Q: What does rev-vdW-DF2 give for a 5-atom copper cluster adsorbed on the α-cristobalite SiO2(101) surface bearing 2.4 trimethylsiloxy and 2.4 OH groups per nm² (putative global minimum, unreacted with the surface) (remark: the same calculation in r2SCAN+rVV10 missed its lab check; may include a change of the surface itself; an atom lies within the surface)?
A: The energy per atom relative to the bulk metal is 1.68 eV, the binding energy per atom against free atoms (positive if bound) is 1.92 eV and the energy to split into adsorbed clusters of 3 and 2 atoms is 1.37 eV.